We ran DFT (r2SCAN) on an O atom (bonded to 1 Ga and 2 Zn; 2.75 Å from the defect) at interstitial H (charge +1; as a hydroxyl; nearest metals Ga at 2.3 Å, Zn at 2.6 Å, Zn at 2.6 Å, Ga at 3.1 Å and Zn at 3.1 Å) in amorphous GaZnO_x (Ga/Zn = 2/1) (remark: such values missed their lab check; a learned potential made the glass) and found that its C_Q (e²qQ/h) of ¹⁷O is -5.34 MHz and its electric field gradient asymmetry parameter is 0.83.

We ran HSE06 on r2SCAN geometries on an O atom (bonded to 1 In and 2 Ga; 3.26 Å from the defect) at an O vacancy holding one H (charge +1; as H on metal; the missing O was bonded to 3 Ga; nearest metals Ga at 1.8 Å, Ga at 1.8 Å, Ga at 3.3 Å, Ga at 3.4 Å and Ga at 3.4 Å) in a-In–Ga–Zn–O with cation ratio In:Ga:Zn = 1:3:2 (remark: such values missed their lab check; a learned potential made the glass) and found that its C_Q (e²qQ/h) of ¹⁷O is 5.75 MHz.

When thermal atomic layer deposition of CoAl on the Al/Co-terminated CoAl(110) surface with cyclopentadienylcobalt dicarbonyl followed by AlCl3 and then H2 (doses: 10 Pa for 2 s then 100 Pa for 10 s then 100 Pa for 10 s, with 5 s purges) is calculated with a mean-field microkinetic model on r2SCAN+rVV10//rev-vdW-DF2 (worse than guessing on published processes) (remark: this model missed its lab check; the model has no sink for the precursor's carbon, so any that stays limits growth; the slab's lower magnetic state isn't used; self-limited growth, off the film's composition, with solid C favoured), the net Al GPC at 400 °C is 0.018 atoms/nm².

When Si–O bond breaking in SiF3-OHf(OH)3 (a cluster representing hafnium silicate) via H3O⁺-assisted hydrolysis in water (3 extra explicit H2O, [etchant] = 1 M, associative pathway) is calculated with LC-ωPBE-D3(BJ)/SMD//B3LYP-D4 (remark: this method missed its lab check; the change with temperature is unreliable; the metal has fewer neighbors than in many solids, so may react far more easily than its film; the metal may hold too few waters; forms with a further bridge, which can be much lower, were left out), the log10 of the pseudo-first-order Eyring rate constant per bond in s⁻¹ at 80 °C and 1 mol/L etchant is 6.6 and the log10 of the pseudo-first-order Eyring rate constant per bond in s⁻¹ at 160 °C and 1 mol/L etchant is 7.6.

When Zr on Hf's site next to interstitial O in monoclinic HfO2 (P21/c) (charge -1, spin 1/2, about C1 symmetry, nucleus: O with 2 Hf at 2.04 to 2.14 Å and 1 Zr at 2.06 Å, 2.52 Å from the atom with the most spin) is calculated with hybrid DFT (HSE06) (remark: this charge is never the stable one), the isotropic ¹⁷O hyperfine constant A_iso is -7.73 MHz, the ¹⁷O anisotropic hfi parameter (A∥ − a)/2 is -5.61 MHz, the nuclear quadrupole coupling constant of ¹⁷O is 1.02 MHz, the asymmetry parameter η is 0.70, the spin-up minus spin-down electron count in the atom's Voronoi cell is 0.030 electrons and the local s-channel spin population (PAW-sphere projection) is 0.001 electrons.

We ran DFT (r2SCAN) on germanium at the coincidence-lattice interface of ruthenium (0001) with the nitrogen-terminated (111) face of TiN (solute coverage 1 atom per 1.01 nm², 16:13 coincidence cell, 13.9° rotation, TiN strained 0.3% and 0.3%) (remark: not checked against measurements; an idealized interface, with no sites tried inside the TiN) and found that its minimum segregation energy over all sites, relative to a substitutional site in bulk Ru (negative if bound) is -0.32 eV.

When P on Si's site next to interstitial O in β-Si3N4 (P63/m) (net spin 1 μB at charge -2 and 0 μB at charge -3, in a metastable form at charge -2) is calculated with DFT (r2SCAN) (remark: it has rearranged away from the named sites; one charge is never the lowest (negative U)), the generalised configuration coordinate offset ΔQ between the -2 and -3 charge states is 1.76 amu^½ Å and the peak atomic displacement for the -2/-3 charge-state pair is 0.28 Å.

When Au_Al in AlN (N↑ − N↓ equivalent to 2 μB at q = +2 and 3 μB at q = +1) is calculated with DFT (r2SCAN) (remark: one charge would lose its carrier to a band; from an extrapolated curve; such barriers missed their lab check, and real ones can be far lower), the Marcus barrier height for hole trapping at the defect with charge +1 is 0.32 eV.